Simulation summary

| compound | space group | theory | remark | total magnetic moment per atom [μB per atom] |
|---|---|---|---|---|
| vanadium aluminum arsenide V2AlAs3 | Cm | r²SCAN+rVV10 | - | 0.00 |
| Hf2Sn4Nb2O13 | C2 | r²SCAN | - | 0.00 |
| niobium platinum silicide NbPt3Si | C2/m | r²SCAN | - | 0.00 |
| aluminum ruthenium oxide AlRuO3 | P2_1/c | r²SCAN | - | 0.00 |
| titanium molybdenum nitride Ti2MoN4 | P6_3/m | r²SCAN | - | 0.00 |
| gallium tantalum oxide GaTaO2 | P-6m2 | r²SCAN | - | 0.00 |
| Ge2ClF3 | P213 | r²SCAN | - | 0.00 |
| intermetallic Cu8Bi | P-3 | r²SCAN | - | 0.00 |
| rock salt cadmium(II) oxide | - | r²SCAN | - | 0.00 |
| palladium telluride Pd5Te3 | P-43m | r²SCAN+rVV10 | - | 0.00 |
| manganese gold antimonide Mn2Au3Sb3 | Imm2 | r²SCAN+rVV10 | - | 1.06 |
| titanium manganese aluminum hydride Ti7Mn8AlH2 | P4/mmm | r²SCAN | the magnetic order is undecided | 0.62 |
| ferrous orthosilicate | R3m | r²SCAN | - | 1.14 |
| gallium ruthenium oxide GaRuO4 | P2_12_12 | r²SCAN | - | 0.00 |
| Ru7C | R-3m | r²SCAN | - | 0.00 |
| PbTiO2 | P2/m | r²SCAN+U+rVV10 | - | 0.01 |